Simulation summary

Cu7Si2 (#164) | DFT-r2SCAN | Re(ε) at 633 nm: -2.1 | ε2 at 633 nm: 6.5